First-principles data

Within r²SCAN+rVV10, CF2 on substrate-free monolayer h-BN (molecular adsorbate, areal density 0.74 nm⁻²) is found to have a nearest nonbonded approach of adsorbate C to surface N of 2.92 Å and a largest Δr(C–F) upon adsorption of 0.004 Å.